Calculated properties

compound	symmetry	theory	remark	result
Ga₇Ti₈IrO₂₈	P1	HSE06	-	density 4.57 g/cm³
ScZrHg₂B₃	P-3m1	r2SCAN	-	formation energy -0.70 eV/atom
Al₂Si₆C₇O	Pmc2₁	derived from HSE06, and from the study of doping limits (r²SCAN, against HSE06's band edges)	-	span between the two doping limits 1.68 eV
RaHfN₂ (010) surface	Cmce	band alignment in G0W0 (on r²SCAN's bands)	the crystal distorts in a learned potential	ionisation energy by G0W0 2.49 eV; electron affinity by G0W0 at the most stable face 0.60 eV
BaPd₂Si₂	P4/mmm	r2SCAN	-	formation energy -0.65 eV/atom
Co2Ni	Immm	r2SCAN	-	largest atomic moment 1.96 μB; magnetisation 1.59 T; size of the spin polarisation at Fermi level 75 %; lead of parallel spins over the best other order 142 meV per magnetic atom
Cu₃Ir₃S₈	R-3m	r2SCAN	-	volume 17.0 Å³/atom
ThNiBN	P4/nmm	r²SCAN+rVV10	-	largest atomic moment 0.34 μB; magnetisation 0.00 T; size of the spin polarisation at Fermi level 0.00 %; lead of parallel spins over the best other order -5 meV per magnetic atom
Rh₂Bi	Pnma	r²SCAN+rVV10	-	theoretical band gap 0.00 eV
CuCrO₄ (010) surface	P-1	r²SCAN+U+rVV10	-	surface energy 0.30 J/m2
antifluorite Li₂S	-	r2SCAN	-	magnetic moment 0.00 μB/atom
CuHgSiPS₂	C2/m	HSE06	-	magnetic moment 0.00 μB/atom